{"formula": "Ba2InNbO6", "sg": "Fm-3m", "case": "O vacancy", "xc": "r2SCAN with HSE06 band edges", "remark": "further charges may be stable", "E(+2/0) - E_VBM [eV]": 3.09, "E_CBM - E(+2/0) [eV]": 2.03, "E_CBM - E(0/−1) [eV]": 0.50, "E_CBM - E(−1/−2) [eV]": 0.27}
{"formula": "AgTcO4F", "sg": "P-1", "xc": "r2SCAN+rVV10 shifted to the HSE06 gap", "refractive index in the long-wavelength limit": 2.47, "high-frequency relative permittivity": 6.16, "refractive index n (λ = 589 nm)": 3.62, "double refraction at long wavelengths": 0.568, "birefringence at 589 nm": 1.877, "direct-transition absorption onset at α = 1 × 10⁴ cm⁻¹ [eV]": 1.90}
{"formula": "Ba2InSbO6", "sg": "Fm-3m", "case": "W on Sb's site, in the growth that favours it most", "xc": "r2SCAN with HSE06 band edges", "remark": "further charges may be stable; Its formation energy is below zero at every Fermi level, so either the crystal takes up this defect in bulk, or a competing phase that would limit it isn't listed", "E_form at the VBM (q = +1) [eV]": -3.13, "E_form at the VBM (q = 0) [eV]": -0.52}
{"formula": "BaHfOS2", "sg": "P4/mmm", "xc": "HSE06+SOC", "intrinsic conductivity per unit relaxation time (σ/τ) at T = 900 K [×10¹⁸ per Ω m s]": 2.5e-05}